Calculated properties

Q: What does transition-state theory on r2SCAN+rVV10 (no better than guessing on published processes) give for the initial uptake of bis(ethylcyclopentadienyl)ruthenium after the inhibitor 2,2,6,6-tetramethyl-3,5-heptanedione (enol) (100 Pa; a full layer wherever it stays) on bare Ru(0001) against SiOCH (modelled by methylated amorphous SiO$_2$ with 2.8 Si-CH$_3$ and 1.4 OH per nm²) (10 Pa precursor partial pressure) (remark: this method missed its lab check on sticking probabilities; first steps on ideal surfaces, not a film's selectivity; one patch of a glass that a learned potential made; the limits are for a further step that takes 1 s or no time; the slab may have a lower form; this approach missed its lab check on selectivity; uptake on Ru(0001) is rough; uptake on SiOCH may be too high)?
A: The lower limit of log10 of the uptake rate on Ru(0001) over that on SiOCH (150 °C) is 4.7 and the upper limit of log10 of the uptake rate on Ru(0001) over that on SiOCH (150 °C) is 8.6.